Computed values

PBEsol predicts that AgNiSn intermetallic (space group P4₂/mmc) has a bulk modulus B0 of 111 GPa.
HSE06 predicts that NiTiAl₂ intermetallic (space group P3m1) has a bulk modulus B0 of 117 GPa.
PBEsol gives Ga₈PAs₃Sb₄ (space group R3m) a bulk modulus B0 of 60 GPa.
MACE-MPA-0 (machine-learned potential) gives TiCu₂Ir intermetallic (space group Pmm2) a bulk modulus B0 of 161 GPa.
SevenNet-0 (machine-learned potential) gives MgZn₃STe₃ (space group Pmm2) a bulk modulus B0 of 43 GPa.
MACE-MPA-0 (machine-learned potential) gives Au₅Pb intermetallic (space group R32) a bulk modulus B0 of 87 GPa.
HSE06 predicts that BaCaSnBi intermetallic (space group Pmmm) has a bulk modulus B0 of 34 GPa.
PBEsol gives BaCu₂Ni intermetallic (space group R3m) a bulk modulus B0 of 65 GPa.
PBEsol gives MgHg₃TeSe₃ (space group Cm) a bulk modulus B0 of 46 GPa.
PBEsol gives LaY3P4 (space group Pm-3m) a bulk modulus B0 of 86 GPa.
PBEsol gives MgZn₄Se₃Te₂ (space group R3m) a bulk modulus B0 of 54 GPa.
PET-OMat-S (machine-learned potential) predicts that NaCuSe (space group P63/mmc) has a bulk modulus B0 of 38 GPa.
SevenNet-l3i5 (machine-learned potential) predicts that the cobalt nickel tungsten arsenide CoNiW₂As₄ (space group P3̄m1) has a bulk modulus B0 of 151 GPa.
PBEsol gives Lu₂C₃N₆ (space group C2/m) a bulk modulus B0 of 116 GPa.
PBEsol predicts that KCdClBr2 (space group P21/m) has a bulk modulus B0 of 15 GPa.
PBEsol predicts that chalcopyrite MgSiP₂ has a bulk modulus B0 of 76 GPa.